Simulation summary

compound  space group  case  theory  remark  total magnetic moment per cell [μB]
PuSi<sub>2</sub>  P6/mmm, hexagonal  neutral vacant Si site (VSi), 36-atom supercell  PBEsol  not the ground state; doubtful  64.33